- the first transition state in the aqueous cleavage of the Si-O bond of SiF2-O in the ring SiF2O(SiH2O)3 (a cluster model of SiO2) by F⁻, 3 further explicit waters, etchant at 1 mol/L, associative path; at this point: Si-F forms: ωB97M-V/SMD//B3LYP-D4 Si-O Wiberg bond order (bond to the leaving group) 0.75, charge of the central Si in Knizia's intrinsic atomic orbital scheme 2.03 e, leaving O atom charge (IAO) -1.01 e, Si-F Wiberg bond order (forming bond) 0.13
- the first transition state in the aqueous cleavage of the Si-O bond of Si(CH2SiH3)(OH)2-OSiH3 (a cluster model of a low-k film or a silane's monolayer) by HF, 3 further explicit waters, etchant at 1 mol/L, associative path; at this point: Si-F forms and 2 H transfers: ωB97M-V/SMD//B3LYP-D4 Si-O Wiberg bond order (bond to the leaving group) 0.58, charge of the central Si in Knizia's intrinsic atomic orbital scheme 1.79 e, leaving O atom charge (IAO) -1.04 e, Si-F Wiberg bond order (forming bond) 0.34
- the first transition state in the aqueous cleavage of the Si-O bond of Si(CH3)-O at a corner of the cage Si4O6, whose other corners bear H (a cluster model of a low-k organosilicate) by H3PO4, 3 further explicit waters, etchant at 1 mol/L, associative path; at this point: Si-O forms and H transfer: ωB97M-V/SMD//B3LYP-D4 Si-O Wiberg bond order (bond to the leaving group) 0.55, charge of the central Si in Knizia's intrinsic atomic orbital scheme 1.74 e, leaving O atom charge (IAO) -1.03 e, Si-O Wiberg bond order (forming bond) 0.38
- first intermediate in the aqueous cleavage of the Si-O bond of Si(OH)3-OB(OH)2 (a cluster model of borosilicate glass) by water (helped by H3PO4), 3 further explicit waters, etchant at 1 mol/L, associative path; at this point: adduct: ωB97M-V/SMD//B3LYP-D4 Si-O Wiberg bond order (bond to the leaving group) 0.54, charge of the central Si in Knizia's intrinsic atomic orbital scheme 1.89 e, leaving O atom charge (IAO) -0.84 e
- first intermediate in the aqueous cleavage of the Si-O bond of SiF3-OSi(CH3)3 (a cluster model of a silylated oxide or low-k film) by acid hydrolysis with H3O⁺, 3 further explicit waters, etchant at 1 mol/L, associative path; at this point: adduct: ωB97M-V/SMD//B3LYP-D4 Si-O Wiberg bond order (bond to the leaving group) 0.72, charge of the central Si in Knizia's intrinsic atomic orbital scheme 2.04 e, leaving O atom charge (IAO) -1.00 e
- the second transition state in the aqueous cleavage of the Si-O bond of Si(OH)3-OAl(OH)3⁻ (a cluster model of a silicate of Al) by HF2⁻, 3 further explicit waters, etchant at 1 mol/L, associative path; at this point: 2 H transfers: ωB97M-V/SMD//B3LYP-D4 (remark: continuum solvation is poor at so high a charge) Si-O Wiberg bond order (bond to the leaving group) 0.55, charge of the central Si in Knizia's intrinsic atomic orbital scheme 1.90 e, leaving O atom charge (IAO) -1.01 e
- fourth transition state in the aqueous cleavage of the Si-O bond of Si(OH)F2-OSi(OH)3 (a cluster model of SiO2) by HF2⁻ with NH4⁺, 3 further explicit waters, etchant at 1 mol/L, its parts already together, associative path; at this point: Si-O breaks: ωB97M-V/SMD//B3LYP-D4 Si-O Wiberg bond order (bond to the leaving group) 0.14, charge of the central Si in Knizia's intrinsic atomic orbital scheme 2.01 e, leaving O atom charge (IAO) -0.89 e
- initial intermediate in aqueous-phase Si–O bond breaking by OH⁻ in the Si(OH)₃–OSi(OH)₃ cluster model of SiO₂, 6 further explicit waters, etchant at 1 mol/L, associative path; at this point: adduct: ωB97M-V/SMD//B3LYP-D4 Si-O Wiberg bond order (bond to the leaving group) 0.70, charge of the central Si in Knizia's intrinsic atomic orbital scheme 1.88 e, leaving O atom charge (IAO) -1.03 e
- first intermediate in the aqueous cleavage of the Si-O bond of Si(CH3)(OH)2-OSiH3 (a cluster model of a low-k organosilicate) by water (helped by H2SO4), 3 further explicit waters, etchant at 1 mol/L, its parts already together, associative path; at this point: adduct: ωB97M-V/SMD//B3LYP-D4 Si-O Wiberg bond order (bond to the leaving group) 0.55, charge of the central Si in Knizia's intrinsic atomic orbital scheme 1.77 e, leaving O atom charge (IAO) -0.99 e
- intermediate in the aqueous cleavage of the Si-O bond of Si(CH3)2(OH)-OSiH3 (a cluster model of a low-k organosilicate) by HF2⁻, 3 further explicit waters, etchant at 1 mol/L, associative path; at this point: adduct: ωB97M-V/SMD//B3LYP-D4 Si-O Wiberg bond order (bond to the leaving group) 0.38, charge of the central Si in Knizia's intrinsic atomic orbital scheme 1.70 e, leaving O atom charge (IAO) -0.96 e, WBI(Si–F, new bond) 0.44
- second intermediate in the aqueous cleavage of the Si-O bond of Si(OH)3-OHf(OH)3 (a cluster model of a silicate of Hf) by HF with H3O⁺, 3 further explicit waters, etchant at 1 mol/L, its parts already together, associative path; at this point: adduct: ωB97M-V/SMD//B3LYP-D4 Si-O Wiberg bond order (bond to the leaving group) 0.44, charge of the central Si in Knizia's intrinsic atomic orbital scheme 1.93 e, leaving O atom charge (IAO) -0.81 e, WBI(Si–F, new bond) 0.51
- first intermediate in the aqueous cleavage of the Si-O bond of Si(NH2)2(OH)-OSiH3 (a cluster model of silicon oxynitride) by HF with H3O⁺, 3 further explicit waters, etchant at 1 mol/L, its parts already together, associative path; at this point: adduct: ωB97M-V/SMD//B3LYP-D4 Si-O Wiberg bond order (bond to the leaving group) 0.70, charge of the central Si in Knizia's intrinsic atomic orbital scheme 1.87 e, leaving O atom charge (IAO) -1.02 e, WBI(Si–F, new bond) 0.50
- the first transition state in the aqueous cleavage of the Si-O bond of Si(OH)3-OHf(OH)3 (a cluster model of a silicate of Hf) by water (helped by H3PO4), 3 further explicit waters, etchant at 1 mol/L, associative path; at this point: Si-O forms and H transfer: ωB97M-V/SMD//B3LYP-D4 Si-O Wiberg bond order (bond to the leaving group) 0.68, charge of the central Si in Knizia's intrinsic atomic orbital scheme 1.86 e, leaving O atom charge (IAO) -0.94 e, Si-O Wiberg bond order (forming bond) 0.46
- third transition state in the aqueous cleavage of the Si-O bond of SiF3-OSiH3 (a cluster model of SiO2) by HF with H3O⁺, 3 further explicit waters, etchant at 1 mol/L, its parts already together, associative path; at this point: Si-O breaks: ωB97M-V/SMD//B3LYP-D4 Si-O Wiberg bond order (bond to the leaving group) 0.17, charge of the central Si in Knizia's intrinsic atomic orbital scheme 2.14 e, leaving O atom charge (IAO) -0.86 e
- the first transition state in the aqueous cleavage of the Si-O bond of SiF3-OSO2OH (a cluster model of SiO2 in sulfuric acid) by HF with H3O⁺, 3 further explicit waters, etchant at 1 mol/L, its parts already together, associative path; at this point: Si-F forms and H transfer: ωB97M-V/SMD//B3LYP-D4 Si-O Wiberg bond order (bond to the leaving group) 0.70, charge of the central Si in Knizia's intrinsic atomic orbital scheme 2.10 e, leaving O atom charge (IAO) -0.95 e, Si-F Wiberg bond order (forming bond) 0.17
- second intermediate in the aqueous cleavage of the Si-O bond of Si(OH)F2-OSiH3 (a cluster model of SiO2) by F⁻, 3 further explicit waters, etchant at 1 mol/L, associative path; at this point: adduct: ωB97M-V/SMD//B3LYP-D4 Si-O Wiberg bond order (bond to the leaving group) 0.58, charge of the central Si in Knizia's intrinsic atomic orbital scheme 1.94 e, leaving O atom charge (IAO) -1.04 e